{"formula": "α-cristobalite SiO2(101) with 4.9 single silanols per nm²", "case": "band of the symmetric Hf-C stretch of CH bonded to two C and Hf (mixed with the skeletal bend at Hf bonded to five C and three O; one mode per cell) at the reacting site before the step O-Hf(C5H5)(OH)2* + H2O → O-Hf(OH)3* + CpH (earlier: HfCp(NMe2)3 binds at O-H and loses NMe2 as HNMe2, then H2O replaces the grafted group's NMe2 with OH, releasing HNMe2 (twice)), 1.6 nm² cell", "xc": "r²SCAN+rVV10", "remark": "less sure, as it couples to atoms that were held", "contribution of the assigned motion to the band [%]": 54}